MACE-MPA-0 (machine-learned potential) gives AlNO4 (P3221) a formation energy of -1.11 eV per atom.
DFT (PBE) predicts that LiAgMn2O4 (No. 10) (ferromagnetically ordered) has a formation energy of -1.40 eV per atom.
MACE-MPA-0 (machine-learned potential) predicts that 1T-PtSe2 (No. 164) (remark: doubtful: it includes the strain energy of another functional's geometry) has a formation energy of -0.35 eV per atom.
MACE-MPA-0 (machine-learned potential) predicts that PbSiGe2 (P3m1) has a formation energy of 0.21 eV per atom.